Simulation summary

| Compound | Case | Method | Remark | Eel(product complex) − Eel(separated reactants) [kJ mol⁻¹] |
|---|---|---|---|---|
| the aqueous cleavage of the Zr-N bond of Zr(OH)3-NHZr(OH)3 (a cluster model of the oxidised surface of a nitride of Zr) by H2O2 (keeping its O-O bond) | 3 further explicit waters, etchant at 1 mol/L, a path on which the metal first binds the new group | ωB97M-V/SMD//B3LYP-D4 | this method missed its lab check; includes the metal's uptake of water; the metal may hold too few waters; forms with a further bridge, which can be much lower, were left out | -263.5 |